Computed values

compound & system & theory & remark & ΔE$_{seg}$,FS from substitutional bulk Ir, minimum-energy site on either fracture surface, negative if bound [eV] \\
\hline
Mn at the Σ9 (114)[1-10] symmetric tilt grain boundary in fcc Ir & one solute atom per 1.25 nm² & r²SCAN & not checked against measurements; the parted cell's thin grains changed as it relaxed & -0.64 \\